DFT results

derived from AMSET without the carriers' screening of phonons (r2SCAN's bands fitted to HSE06's, with spin-orbit coupling), and from the phonons' Boltzmann equation (r2SCAN+rVV10) gives monoclinic Sn₄AlInNa₂ (Cc) (temperature: 300) a figure of merit zT at 900 K and optimal electron doping, with κl scaled from its 300 K value of 3.39.
derived from AMSET without the carriers' screening of phonons (r2SCAN's bands fitted to HSE06's, with spin-orbit coupling), and from the phonons' Boltzmann equation (r2SCAN) gives NaCuSb2 (Pna21) (temperature: 300) a figure of merit zT at 900 K and optimal electron doping, with κl scaled from its 300 K value of 3.19.
derived from AMSET without the carriers' screening of phonons (r2SCAN's bands fitted to HSE06's, with spin-orbit coupling), and from the phonons' Boltzmann equation (r2SCAN+rVV10) predicts that cubic HgMg₃Se₄ (P4̄3m) has a figure of merit zT at 900 K and optimal electron doping, with κl scaled from its 300 K value of 0.3.
derived from AMSET without the carriers' screening of phonons (r2SCAN's bands fitted to HSE06's, with spin-orbit coupling), and from the phonons' Boltzmann equation (r2SCAN) gives tetragonal scheelite VBiO₄ (temperature: 300) a figure of merit zT at 900 K and optimal electron doping, with κl scaled from its 300 K value of 0.43.